Within ωB97M-V/SMD//B3LYP-D4, the aqueous cleavage of the Al-O bond of Al(OH)2(H2O)-OAl(OH)2(H2O) (a cluster model of Al2O3) by water (3 further explicit waters, in pure water, hydrolysis) (remark: this method missed its lab check; the metal has fewer neighbors than in many solids, so may react far more easily than its film; the metal may hold too few waters; ωB97M-V's barriers on metals are below measured ones; forms with a further bridge, which can be much lower, were left out) is found to have a gas-phase electronic part of the Gibbs energy barrier at 25 °C of 49.7 kJ/mol, a continuum solvation part of the Gibbs energy barrier at 25 °C of -3.4 kJ/mol, a zero-point part of the Gibbs energy barrier at 25 °C of -9.2 kJ/mol, a thermal enthalpy part of the Gibbs energy barrier at 25 °C of -0.9 kJ/mol and an entropic (-TΔS) part of the Gibbs energy barrier at 25 °C of 0.5 kJ/mol.
gaseous SnF3 (name: tin trifluoride) was studied in ωB97X-D3(BJ), where its zero-point energy equals 0.148 eV.
the gas-phase dissociative electron attachment e⁻ + SnCl2(OMe) → SnCl2⁻ + OCH3 was studied in CCSD(T)//ωB97X-D3(BJ) (remark: not checked against measurements), where its thermochemical threshold energy at 0 K equals -0.23 eV.
cyclo[C(O)CCHCHCHCHCHCH](ads) on Cu(111) was studied in RPBE//rev-vdW-DF2 (remark: the same calculation in rev-vdW-DF2 missed its lab check), where its formation energy (against H2O(g), CH4(g) and H2(g)) equals 13.73 eV.
vacant O site in amorphous In–Ga–Zn oxide (In:Ga:Zn = 2:1:2) (structure 5, 161 atoms per cell) was studied in hybrid DFT (HSE06) (remark: a learned potential made the glass; not checked against measurements; the RPA puts such levels lower in energy; corrected for the glass's own relaxation), where its transition level below conduction band (+2/0, between each charge's most stable site) equals -0.34 eV.
interstitial H near the interface of Al2O3 on As-terminated In0.5Ga0.5As(001) (0.3 Å into the amorphous Al2O3 from interface 2, the lower As-terminated (001) face of In0.5Ga0.5As against Al2O3, bonded to 1 O at charge +1, bonded to 2 Al at charge -1) was studied in HISS (remark: one site in one model; includes a wider rearrangement of the stack; its depth differs with its charge; the same calculation in HSE06 missed its lab check), where its transition level above valence band of In0.5Ga0.5As (+1/-1) equals 0.71 eV.
One impact of a neutral 14.3 eV Xe atom on clean (111)-oriented platinum surface (projectile launched 45° from the normal, aimed to miss one top-layer platinum atom by 1.69 Å and another by 0.41 Å, 0 K substrate) was studied in r²SCAN molecular dynamics (remark: not checked against measurements; one trajectory, not a mean), where its number of the slab's bonds left broken equals 0.00.
a neutral Cu atom interacting with a neutral Tc atom in vacuum (lowest-energy state found, zero impact parameter, as a function of c.m. collision energy) was studied in scalar-relativistic MP2 (remark: not checked against measurements; less sure, as one determinant describes the pair poorly), where its distance of closest approach (at 10 eV) equals 1.530 Å, its distance of closest approach (at 30 eV) equals 1.291 Å, its distance of closest approach (at 100 eV) equals 1.038 Å and its distance of closest approach (at 300 eV) equals 0.814 Å.
Within r²SCAN ΔSCF on r²SCAN+rVV10 geometries, an O atom (in CO2; bonded to C) of reacted CO2 (inserted into a surface Si-Si bond) on Si(100)-(2×1):H with H–Si–Si–H dimers (θ = 0.85 nm⁻²) (remark: other products may be lower; less sure, as electrons probably drifted into a level that the hole pulls down) is found to have a core-level O 1s binding energy (from the vacuum level of the adsorbate-free surface, calibrated to one measured line) of 535.68 eV.
Within HSE06 on r²SCAN geometries, a Zn atom (bonded to 4 O; to 5 O without the defect; 2.18 Å from the defect) at an O vacancy (charge +2; the missing O was bonded to 4 Zn; nearest metals Zn at 2.2 Å, Zn at 2.3 Å, Zn at 2.5 Å, Zn at 2.6 Å and Zn at 2.7 Å) in amorphous multicomponent oxide with In, Ga and Zn cations in a mole ratio of 1:3:6 (remark: such values missed their lab check; a learned potential made the glass) is found to have a quadrupole coupling C_Q of ⁶⁷Zn of 33.2 MHz.
the reaction dmpd* → CH3C(CH2)CC(CH2)CH3* + H* on Ru(10-11) (dmpd: 2,4-dimethylpentadienyl) was studied in harmonic transition-state theory on RPBE//rev-vdW-DF2, where its log10 of the forward rate constant in s⁻¹ (200 °C) equals 10.8, its log10 of the forward rate constant in s⁻¹ (300 °C) equals 11.2, its log10 of the forward rate constant in s⁻¹ (400 °C) equals 11.6 and its log10 of the backward rate constant in s⁻¹ (300 °C, per site at unit coverages) equals 6.1.
La7Ir3 intermetallic (P63mc, No. 186) (structure optimized with r2SCAN) was studied in r²SCAN+SOC, where its ballistic conductance per area (across the (0001) plane) equals 0.284 ×10¹⁵ S/m², its ballistic conductance per area (across the (10-10) plane) equals 0.183 ×10¹⁵ S/m², its ballistic conductance per area (across the (11-20) plane) equals 0.184 ×10¹⁵ S/m² and its ballistic conductance per area (across the (10-11) plane) equals 0.258 ×10¹⁵ S/m².